Computed values

vdW-DF2 gives PtCo2PdGe2 (Amm2) a N(E) within ~0.4 eV of E_F of 0.694 states/eV per atom and a maximum site-projected spin moment of 1.131 Bohr magnetons.